DFT results

crystal  symmetry  system  method  remark  result
calcium lanthanum zirconium oxide (CaLa2ZrO6)  R-3, #148  -  HSE06+BSE  doubtful  E_B of the lowest-lying direct exciton 0.703 eV; lowest dipole-allowed exciton energy 5.394 eV; refractive index n at 589 nm with electron-hole interaction 2.128
TlSe-type InTlTe2  -  under 3 GPa pressure  r2SCAN  -  volume strain ε_V -9.606 %
lithium platinum antimonide (Li2PtSb)  F-43m, #216  -  PBEsol  -  bulk modulus 90 GPa
zirconium molybdenum nickel silicide (ZrMoNiSi3)  Amm2, #38  fixed ZrHfNiSi3 cell  PBEsol  -  DOS within ~0.2 eV of E_F 0.521 states/eV per atom
In3NAs2  P3m1, #156  -  PET-MAD-S 1.6 (machine-learned potential)  without LO-TO splitting  top zone-centre optical mode 509 cm-1
InGa3BAs5  Cm  -  PBEsol  -  max. Γ phonon freq. (computed cell) 590.4 cm-1; energy relative to the composition-weighted average of InGa4As5 and InB4As5 in their Imm2 forms 47.55 meV atom⁻¹
barium neodymium nitride (BaNdN)  P4/nmm, #129  -  MS-B86bl  -  highest spin moment of any atom 2.804 Bohr magnetons
AlIn2BAs4  Amm2, #38  under 1 GPa pressure  PBEsol  without LO-TO splitting  top zone-centre optical mode 536 cm-1
Ti2RuAl  Immm  -  r2SCAN  -  formation energy from the elements -0.5 eV per atom
Al2Ga2N3Sb  Cmm2, #35  -  PBEsol  -  mean atomic volume 14 Å3/atom
ScGeIO6  P312  -  HSE06  -  computed minimum direct band gap 2.847 eV
zirconium gallium carbide (Zr2GaC)  R-3m, #166  -  PBEsol  -  ρ(300 K) 20 micro-ohm cm
CdIn5  P4/mmm  -  PET-OMAD-S (machine-learned potential)  without LO-TO splitting  top zone-centre optical mode 112 cm-1
cesium rubidium potassium hydride (CsRb2KH4)  P4/mmm, #123  -  HSE06  -  mean atomic volume 28 Å3/atom
intermetallic La3AuCu2  P4/mmm, #123  -  vdW-DF2  -  computed band gap 0.0 eV
Al3As2Sb  Imm2, #44  -  PBEsol  -  a 4.128 angstrom; b lattice parameter 12.37 angstrom; c 5.826 angstrom; crystal density 3.935 g/cm^3; average nearest-neighbour interatomic distance 2.489 angstrom
RbSbCl3F  P1  -  AM05  -  computed minimum direct band gap 3.054 eV
Ag2Cs3Cl2Br3  I4/mmm, #139  -  PBEsol  -  mean atomic volume 36 Å3/atom
VN2S6  R3, #146  -  LDA  doubtful: this method may have relaxed the cell to another structure than the given one  mean atomic volume 15 Å3/atom
gallium indium fluoride (GaInF4)  C2/c, #15  -  r2SCAN  -  reciprocal of the direction-averaged inverse hole effective mass 0.958 m0
calcium molybdenum oxide (Ca2MoO5)  C2, #5  under 6 GPa pressure  HSEsol  -  computed band gap 4.5 eV
LaCoP  I41md  on the lattice of LaRhP  HSE06  doubtful  computed band gap 0.2 eV
intermetallic Al5Zn  P-6m2, #187  -  PET-MAD-S 1.6 (machine-learned potential)  -  isotropic shear modulus μ (Hill approximation) 17.76 GPa; VRH-averaged elastic modulus E 49.69 GPa; C11 129.1 GPa; C12 72.55 GPa; C13 50.49 GPa; C33 131.1 GPa
intermetallic MnFeCo2Ni6  Pm, #6  -  PBEsol+DMFT  -  largest paramagnetic-state d-shell local moment at long times 2.954 Bohr magnetons; maximum instantaneous local moment of a d shell 3.283 Bohr magnetons
InAl4BAs6  P3m1  -  PBEsol  -  lowest zone-centre optic mode frequency (negative when imaginary) 35.12 cm-1
lanthanum lutetium oxide (La4Lu2O9)  P3m1, #156  -  rev-vdW-DF2  doubtful: it includes the strain energy of another functional's geometry  formation energy from the elements -3.6 eV per atom
barium magnesium oxide (Ba3MgO4)  Pm-3m, #221  -  HSE06  -  crystal density 5.456 g/cm^3; average nearest-neighbour interatomic distance 2.670 angstrom; a 5.340 angstrom; Mg–neighbour distance averaged over the 6 closest atoms 2.670 angstrom; Ba–neighbour distance averaged over the 6 closest atoms 2.670 angstrom
RbBTiO4  F-43m, #216  -  PBEsol  doubtful  reciprocal of the direction-averaged inverse hole effective mass 1.538 m0
AuPO4  I-4, #82  fixed AuAsO4 cell  PBEsol  -  computed minimum direct band gap 1.689 eV
aluminum telluride (AlTe)  R-3m, #166  -  r²SCAN+D3(BJ)  -  mean atomic volume 31 Å3/atom
intermetallic BaAgZn2Ga  Imm2, #44  under 3 GPa pressure  PET-OMAD-S (machine-learned potential)  without LO-TO splitting  top zone-centre optical mode 192 cm-1
In5P4Sb  Imm2, #44  -  PET-OMAD-S (machine-learned potential)  -  mean atomic volume 27 Å3/atom